{"compound": "La3Au3Zn8", "space_group": "Immm", "method": "r2SCAN meta-GGA", "density of states at the Fermi energy including spin-orbit interaction [per eV per atom]": 0.50}
{"compound": "Mg3Rh4Sb", "space_group": "R-3m", "method": "r2SCAN meta-GGA", "density of states at the Fermi energy including spin-orbit interaction [per eV per atom]": 0.22}
{"compound": "Mg2Ni2Sn", "space_group": "C2/c", "method": "r2SCAN meta-GGA", "density of states at the Fermi energy including spin-orbit interaction [per eV per atom]": 0.49}
{"compound": "Pd4Au3Sb", "space_group": "I4/mmm", "method": "r2SCAN meta-GGA", "density of states at the Fermi energy including spin-orbit interaction [per eV per atom]": 0.35}
{"compound": "TiPt12In3", "space_group": "P4/mmm", "method": "r2SCAN meta-GGA", "density of states at the Fermi energy including spin-orbit interaction [per eV per atom]": 0.59}
{"compound": "Ta6FeIn", "space_group": "Pm-3", "method": "r2SCAN meta-GGA", "density of states at the Fermi energy including spin-orbit interaction [per eV per atom]": 0.89}
{"compound": "CrRh2Pt8", "space_group": "C2/m", "method": "r2SCAN meta-GGA", "density of states at the Fermi energy including spin-orbit interaction [per eV per atom]": 1.24, "E_coh with spin-orbit coupling [eV/atom]": 5.15}
{"compound": "AgHg2InTe4", "space_group": "I-42m", "method": "r²SCAN+rVV10", "density of states at the Fermi energy including spin-orbit interaction [per eV per atom]": 0.008}
{"compound": "PdPtZn6", "space_group": "Fmmm", "method": "r2SCAN meta-GGA", "density of states at the Fermi energy including spin-orbit interaction [per eV per atom]": 0.28}
{"compound": "Pd2AgAu", "space_group": "P4/mmm", "method": "r2SCAN meta-GGA", "density of states at the Fermi energy including spin-orbit interaction [per eV per atom]": 0.52}
{"compound": "Ca3Pd7Au2", "space_group": "R-3m", "method": "r2SCAN meta-GGA", "density of states at the Fermi energy including spin-orbit interaction [per eV per atom]": 0.46}
{"compound": "LaPd2Pt", "space_group": "P4/mmm", "method": "r2SCAN meta-GGA", "density of states at the Fermi energy including spin-orbit interaction [per eV per atom]": 0.31}
{"compound": "Pd8GaSb2", "space_group": "C2/m", "method": "r2SCAN meta-GGA", "density of states at the Fermi energy including spin-orbit interaction [per eV per atom]": 0.36}
{"compound": "Sc2GeTe", "space_group": "R-3m", "method": "r2SCAN meta-GGA", "density of states at the Fermi energy including spin-orbit interaction [per eV per atom]": 0.13}
{"compound": "ScIrSn2", "space_group": "Cmcm", "method": "r2SCAN meta-GGA", "density of states at the Fermi energy including spin-orbit interaction [per eV per atom]": 0.39}
{"compound": "ScHf3Ru4", "space_group": "Pmmm", "method": "r2SCAN meta-GGA", "density of states at the Fermi energy including spin-orbit interaction [per eV per atom]": 0.22, "E_coh with spin-orbit coupling [eV/atom]": 6.65}
{"compound": "Sc2HfNi4Si4", "space_group": "Immm", "method": "r2SCAN meta-GGA", "density of states at the Fermi energy including spin-orbit interaction [per eV per atom]": 0.58, "E_coh with spin-orbit coupling [eV/atom]": 5.48}
{"compound": "Na6TlBr8", "space_group": "Fm-3m", "method": "r²SCAN+rVV10", "density of states at the Fermi energy including spin-orbit interaction [per eV per atom]": 0.11}
{"compound": "BaAu2Al3", "space_group": "C2/m", "method": "r2SCAN meta-GGA", "density of states at the Fermi energy including spin-orbit interaction [per eV per atom]": 0.39}
{"compound": "Ba8Y3Pt4O18", "space_group": "Pm-3m", "method": "r2SCAN meta-GGA", "density of states at the Fermi energy including spin-orbit interaction [per eV per atom]": 0.56}
{"compound": "Hf9W4S", "space_group": "P63/mmc", "method": "r2SCAN meta-GGA", "density of states at the Fermi energy including spin-orbit interaction [per eV per atom]": 0.75, "E_coh with spin-orbit coupling [eV/atom]": 6.56}
{"compound": "Ho3Ag4Sn4", "space_group": "Immm", "method": "r2SCAN meta-GGA", "density of states at the Fermi energy including spin-orbit interaction [per eV per atom]": 0.21}
{"compound": "Sr2Pt4Zn3Sn", "space_group": "P-4m2", "method": "r2SCAN meta-GGA", "density of states at the Fermi energy including spin-orbit interaction [per eV per atom]": 0.34}
{"compound": "Mg2TaCo5B2", "space_group": "P4/mbm", "method": "r2SCAN meta-GGA", "density of states at the Fermi energy including spin-orbit interaction [per eV per atom]": 0.29, "E_coh with spin-orbit coupling [eV/atom]": 4.79}
{"compound": "Pd12PtBi3", "space_group": "P4/mmm", "method": "r2SCAN meta-GGA", "density of states at the Fermi energy including spin-orbit interaction [per eV per atom]": 0.47}
{"compound": "MgAg2Au2", "space_group": "C2/m", "method": "r2SCAN meta-GGA", "density of states at the Fermi energy including spin-orbit interaction [per eV per atom]": 0.27}
{"compound": "K3ThF8", "space_group": "Pm-3m", "method": "r2SCAN meta-GGA", "density of states at the Fermi energy including spin-orbit interaction [per eV per atom]": 1.21}
{"compound": "KTl3Np2Te6", "space_group": "C2/m", "method": "r²SCAN+rVV10", "density of states at the Fermi energy including spin-orbit interaction [per eV per atom]": 0.41}
{"compound": "Hf2Ir2Al", "space_group": "Immm", "method": "r2SCAN meta-GGA", "density of states at the Fermi energy including spin-orbit interaction [per eV per atom]": 0.61, "E_coh with spin-orbit coupling [eV/atom]": 6.64}
{"compound": "TaNi2Sb2", "space_group": "Pnma", "method": "r²SCAN+rVV10", "density of states at the Fermi energy including spin-orbit interaction [per eV per atom]": 0.52}
{"compound": "CaAuGa2", "space_group": "Cmcm", "method": "r2SCAN meta-GGA", "density of states at the Fermi energy including spin-orbit interaction [per eV per atom]": 0.28}
{"compound": "Y2PdPt", "space_group": "P21/m", "method": "r2SCAN meta-GGA", "density of states at the Fermi energy including spin-orbit interaction [per eV per atom]": 0.64}